DFT results

clean MgO(100), Ru atom (in a molecule with no bond to the surface; bonded to 10 C) of intact adsorbed Ru(EtCp)2, θ = 0.71 nm⁻² by PBEsol ΔSCF on r²SCAN+rVV10 geometries (remark: not checked against measurements; less sure for a transition metal in a compound) => core-level Ru 3d5/2 binding-energy shift (relative to Ru bonded to 10 C in gaseous Ru(EtCp)2) -0.67 eV
bare Ir(111), Ru atom (in O3Ru; bonded to 3 O, and to Ir of the surface) of the adsorbed product of the step RuO4 → RuO3* + O*, coverage 0.98 per nm² by PBEsol ΔSCF on r²SCAN+rVV10 geometries (remark: not checked against measurements; the product may have lower forms; less sure for a transition metal in a compound) => core-level Ru 3d5/2 binding-energy shift (relative to Ru bonded to 4 O in gaseous RuO4, after adding the adsorbate-free surface's work function) -7.47 eV
clean monoclinic HfO2(001) surface, Ru atom (bonded to 10 C) of intact adsorbed RuCp2, θ = 0.95 nm⁻² by r²SCAN ΔSCF on r²SCAN+rVV10 geometries (remark: not checked against measurements; the surface is metastable, as it has a lower form; a bond of the surface opens; less sure for a transition metal in a compound) => core-level Ru 3d5/2 binding-energy shift (relative to Ru bonded to 10 C in gaseous RuCp2) 0.58 eV, initial-state part of the Ru 3d5/2 shift (relative to Ru bonded to 10 C in gaseous RuCp2) 1.64 eV, final-state (screening) part of the Ru 3d5/2 shift (relative to Ru bonded to 10 C in gaseous RuCp2) -1.06 eV
Cl/Si0.5Ge0.5(100)-(2×1) with two Cl per dimer, one on each atom, Ru atom (bonded to 4 O) of intact adsorbed RuO4, θ = 0.82 nm⁻² by r²SCAN ΔSCF on r²SCAN+rVV10 geometries (remark: not checked against measurements; one random arrangement of the alloy; at best metastable, as a reacted form is lower; a bond of the surface opens; less sure, as electrons probably drifted into a level that the hole pulls down; less sure for a transition metal in a compound) => core-level Ru 3d5/2 binding-energy shift (relative to Ru bonded to 4 O in gaseous RuO4) -5.86 eV, final-state (screening) part of the Ru 3d5/2 shift (relative to Ru bonded to 4 O in gaseous RuO4) -3.65 eV
clean Co(0001) surface, Ru atom (bonded to 8 C, and to 3 Co of the surface) of intact adsorbed (benzene)(1,3-cyclohexadiene)ruthenium, θ = 1.19 nm⁻² by PBEsol ΔSCF on r²SCAN+rVV10 geometries (remark: not checked against measurements; partly dissociated, with a bond stretched by over 18%; less sure for a transition metal in a compound) => core-level Ru 3d5/2 binding-energy shift (relative to Ru bonded to 10 C in gaseous Ru(C6H6)(chd), after adding the adsorbate-free surface's work function) -0.36 eV
clean InP(110), Ru atom (in O3Ru; bonded to 3 O, and to In of the surface) of reacted RuO4 (split into O3Ru (on In and P) and O (on In and P)), θ = 0.68 nm⁻² by HSE06 ΔSCF on r²SCAN+rVV10 geometries (remark: not checked against measurements; other products may be lower; less sure, as electrons probably drifted into a level that the hole pulls down; less sure for a transition metal in a compound) => core-level Ru 3d5/2 binding-energy shift (relative to Ru bonded to 4 O in gaseous RuO4) -9.95 eV
clean Mo(110) surface, Ru atom (bonded to 5 C, and to 4 Mo of the surface) of intact adsorbed (benzene)(1,3-cyclohexadiene)ruthenium, θ = 0.89 nm⁻² by RPBE ΔSCF on r²SCAN+rVV10 geometries (remark: not checked against measurements; partly dissociated, with a bond stretched by over 18%; less sure for a transition metal in a compound) => core-level Ru 3d5/2 binding-energy shift (relative to Ru bonded to 10 C in gaseous Ru(C6H6)(chd), after adding the adsorbate-free surface's work function) -1.22 eV
clean RuAl(110), surface Ru atom (bonded to H, 6 Al and 4 Ru; level with the adsorbate-free surface's top heavy atom) beside intact adsorbed dicobalt hexacarbonyl tert-butylacetylene, θ = 1.00 nm⁻² by RPBE ΔSCF on r²SCAN+rVV10 geometries (remark: its lab check passed, but had no case like this; partly dissociated, with a bond stretched by over 18%; at best metastable, as a reacted form is lower) => core-level Ru 3d5/2 binding-energy shift (relative to the substrate's own line) -0.10 eV